Simulation summary

Calculations on ZnTiO3 (R-3c) with r²SCAN shifted to the HSE06 gap yield an ordinary-ray index of refraction at a wavelength of 589 nm of 2.42 and a real part of the refractive index for E ∥ c at 589 nm of 2.40.
With r²SCAN shifted to the HSE06 gap, we obtain for RbCoH4 (C2/m) a b-axis refractive index at 589 nm of 1.81, a refractive index n at 589 nm for polarisation normal to (100) of 1.82 and a real part of the refractive index for E ∥ c at 589 nm of 3.62.